DFT (r2SCAN) gives EuZn in Pnma (remark: doubtful: it relaxed to a cell whose proportions differ from the given one's by over 8%) a bulk modulus of 32 GPa.
DFT-PBEsol gives Ta4Cu in I4/m a bulk modulus of 197 GPa.
DFT-PBEsol gives CdNi2 in Pnma a bulk modulus of 158 GPa.
rev-vdW-DF2 gives AsS2 in Pa-3 a bulk modulus of 73 GPa.
DFT (r2SCAN) predicts that Pu4LaCo3 in I4/mcm (remark: doubtful) has a bulk modulus of 49 GPa.
MACE-MPA-0 (machine-learned potential) gives MnRhCu6 in Fmmm a bulk modulus of 141 GPa.
SevenNet-0 (machine-learned potential) predicts that Pt3Ir2Al in Cmmm has a bulk modulus of 253 GPa.
MACE-MPA-0 (machine-learned potential) predicts that Mg2Gd3In in Cmmm has a bulk modulus of 45 GPa.